Pb₅S₅SeSn (Pm), V_S× (site 3 of 5), 24-atom supercell / evGW0@r2SCAN / theoretical highest occupied to lowest unoccupied eigenvalue gap: 0.199 eV
(1 0 0) Co₃Pd₂Pt surface (C2/m), t_film = 16.4 Å / DFT-PBEsol / work function: 4.91 eV
In₃N₄Y (Pm3̄m), V_Y×, 32-site supercell, all Δμ = 0 relative to the elemental phases / PET-OMAD-S (machine-learned potential) / formation energy E_f: 9.57 eV
rock-salt CrN (Fm-3m), Ru substituting for Cr, 1 in 16 / PBEsol+DMFT (remark: not the ground state) / maximum long-time d-shell magnetic moment in the paramagnetic phase: 2.768 Bohr magnetons / instantaneous d-shell moment (maximum over sites): 2.995 Bohr magnetons
ZrVSe4 (P2/m) / HISS / theoretical VBM–CBM gap: 0.00 eV
MoTa₆ (R3̄m), W_Ta (next to 3 Mo and 11 Ta), site fraction 1/24 / rev-vdW-DF2 (remark: doubtful: it includes the strain energy of another functional's geometry) / substitutional energy: 0.00 eV
cubic perovskite Cl₃MnTl (Pm3̄m), O_Cl, site fraction 1/18 / DFT-r2SCAN / substitutional energy: 0.80 eV
Bi₃CoMn₂S₆ (C2/m) / PET-OMat-S (machine-learned potential) / transverse elastic wave velocity in the polycrystal: 1.776 km s⁻¹ / θD from the mean sound velocity: 217.3 K